{"formula": "MgTi2O4", "sg": "P1", "xc": "r2SCAN+U", "C11 [GPa]": 251, "C12 [GPa]": 122, "C13 [GPa]": 109, "C22 [GPa]": 256, "C23 [GPa]": 123, "C33 [GPa]": 286}
{"formula": "C6H6CdN8O4", "sg": "C2/c", "xc": "r2SCAN+rVV10", "mean atoms-in-molecules (AIM) basin volume for Cd [Å^3]": 14.7, "mean atoms-in-molecules (AIM) basin volume for C [Å^3]": 7.2, "mean atoms-in-molecules (AIM) basin volume for O [Å^3]": 16.4, "mean atoms-in-molecules (AIM) basin volume for N [Å^3]": 12.3, "mean atoms-in-molecules (AIM) basin volume for H [Å^3]": 5.0}
{"formula": "Pd3Bi2", "sg": "Ibam", "xc": "r²SCAN", "mean atoms-in-molecules (AIM) basin volume for Pd [Å^3]": 18.7, "mean atoms-in-molecules (AIM) basin volume for Bi [Å^3]": 23.6}
{"formula": "AgTiVO5", "sg": "C2/c", "xc": "r2SCAN shifted to the HSE06 gap", "lowest photon energy with direct absorption coefficient α_dir ≥ 1 μm⁻¹ [eV]": 3.08, "theoretical absorption edge offset above Eg [eV]": 0.31, "lowest photon energy with direct absorption coefficient α_dir ≥ 10 μm⁻¹ [eV]": 3.34, "direct-transition absorption coefficient α(589 nm) [per μm]": 0.00, "limiting efficiency of a 0.5-micrometre-thick solar cell based on the direct absorption spectrum [%]": 4.1}
{"formula": "SnGe2Se3", "sg": "P21/m", "xc": "r2SCAN+rVV10", "effective mass of electrons at an angle of 3° to the normal of the ab plane [m_e]": 0.081, "me* along b [m_e]": 0.14, "effective mass mn* for electrons 3° away from the a axis [m_e]": 0.85}
{"formula": "Cs2VTe2S", "sg": "C2/m", "xc": "r2SCAN+rVV10", "effective hole mass parallel to b [m_e]": 2.8, "mh at 2° to [001] [m_e]": 27}
{"formula": "MgWNi6", "sg": "P4/mmm", "xc": "r²SCAN", "mean atoms-in-molecules (AIM) basin volume for Mg [Å^3]": 4.8, "mean atoms-in-molecules (AIM) basin volume for W [Å^3]": 13.2, "mean atoms-in-molecules (AIM) basin volume for Ni [Å^3]": 12.5}
{"formula": "C16H20O", "sg": "P21", "xc": "r2SCAN+rVV10", "electric field gradient (EFG) Vzz at oxygen nuclei [×10²¹ V/m²]": -15.4, "EFG asymmetry parameter η at the O site": 0.97, "O NQCC (absolute value) [MHz]": 9.55, "highest NQR transition frequency for O [MHz]": 2.54}
{"formula": "silver dimolybdate (Ag2Mo2O7)", "sg": "C2/m", "xc": "r²SCAN", "energy above the convex hull [meV/atom]": 22, "E_coh per atom [eV/atom]": 4.93, "crystallographic density Dx [g/cm3]": 4.99}
{"formula": "Sc4Fe2Ga5", "sg": "P2/m", "xc": "r²SCAN", "avg. Bader charge (Sc) [e]": 1.44, "avg. Bader charge (Fe) [e]": -0.94, "avg. Bader charge (Ga) [e]": -0.77}
{"formula": "BaRhBiAs", "sg": "P4/nmm", "xc": "r2SCAN+rVV10", "volume-normalised absorption cross-section of a small spherical particle in water over 400–700 nm [μm²/μm³]": 24, "volume-normalised absorption cross-section of a small spherical particle in water over 700–1350 nm [μm²/μm³]": 4.9}
{"formula": "La3Rh2Al4", "sg": "C2/m", "xc": "r²SCAN", "real dielectric function ε1(633 nm)": -4.2, "imaginary part of the dielectric function at 633 nm": 17}
{"formula": "Ca5Au4", "sg": "P21/c", "xc": "r²SCAN", "ħω_p (intraband, unscreened) [eV]": 2.88, "smallest eigenvalue of the unscreened plasma frequency tensor [eV]": 2.60, "−ε1/ε2 at 633 nm": 1.1, "solar energy absorption of an opaque layer [%]": 32, "luminous transmittance T_lum for a 10 nm thin film [%]": 46, "average interband ε₂ between 800 and 2500 nm": 38}
{"formula": "Yb2Pd3AuSi4", "sg": "P-4m2", "xc": "r²SCAN", "avg. Bader charge (Yb) [e]": 1.51, "avg. Bader charge (Pd) [e]": -0.78, "avg. Bader charge (Au) [e]": -1.04, "avg. Bader charge (Si) [e]": 0.09}
{"formula": "C7H7ClO4", "sg": "P-1", "xc": "r2SCAN+rVV10", "avg. Bader charge (C) [e]": 0.33, "avg. Bader charge (H) [e]": 0.42, "avg. Bader charge (O) [e]": -1.24, "avg. Bader charge (Cl) [e]": -0.25}
{"formula": "Ba2Ti7O16", "sg": "R-3", "xc": "r²SCAN", "avg. Bader charge (Ba) [e]": 1.55, "avg. Bader charge (Ti) [e]": 2.34, "avg. Bader charge (O) [e]": -1.22}